CrSn2 (P6222), (0001) surface, 12.4 Å film | PBEsol | density of states within about 0.2 eV of the Fermi level: 0.784 states/eV per atom | spin polarisation near the Fermi level: 7.83 % | largest spin moment on one atom: 3.155 μB
Sc₂AlRu₃ (P-3m1, No. 164) | revPBE (remark: doubtful: it includes the strain energy of another functional's geometry) | energy of mixing from ScRu and AlRu in the Pm-3m structure: 12.43 meV/atom